First-principles data

PET-OMat-S (machine-learned potential) predicts that the chromium gallium carbide(112̄0) surface (space group R3m) (7.1 Å film) has a surface energy per unit area of 2.32 J m-2. r2SCAN predicts that the SrPd₂In(101̄0) surface (space group P6₃/mmc) (4.0 Å film) has a surface energy per unit area of 1.12 J m-2. N12 predicts that the (10-11) surface of Ta7Cr6 (space group R-3m) (8.4 Å film) (remark: doubtful: it includes the strain energy of another functional's geometry) has a surface energy per unit area of 3.31 J m-2. r2SCAN+SOC predicts that the WTiSiGe₃(100) surface (space group C2) (10.5 Å film) (remark: doubtful: it includes the strain energy of another functional's geometry) has a surface energy per unit area of 1.46 J m-2. TM gives the (110) surface of TaMo8 (space group I4/mmm) (13.3 Å film) (remark: doubtful: it includes the strain energy of another functional's geometry) a surface energy per unit area of 3.36 J m-2. HSE06 gives the SrPdIn₄(100) surface (space group P2₁/m) (13.2 Å film) (remark: doubtful: it includes the strain energy of another functional's geometry) a surface energy per unit area of 0.77 J m-2. SOGGA gives the (100) surface of Sr2CoOsO6 (space group I4/m) (8.2 Å film) (remark: doubtful: it includes the strain energy of another functional's geometry) a surface energy per unit area of 1.25 J m-2. PET-OMat-S (machine-learned potential) predicts that the ZrCoSi(100) surface (space group Pnma) (9.6 Å film) has a surface energy per unit area of 2.17 J m-2. r2SCAN predicts that the CaZnSn(110) surface (space group F4̄3m) (11.7 Å film) has a surface energy per unit area of 0.86 J m-2. PET-MAD-S 1.6 (machine-learned potential) predicts that the NaICl₂(112̄0) surface (space group P6₃/mmc) (10.9 Å film) has a surface energy per unit area of 0.12 J m-2. PBEsol predicts that the (11-20) surface of CaSnTeO6 (space group P312) (7.9 Å film) has a surface energy per unit area of 1.37 J m-2. r2SCAN gives the (10-10) surface of MgLaPd (space group P-62m) (19.8 Å film) a surface energy per unit area of 1.03 J m-2.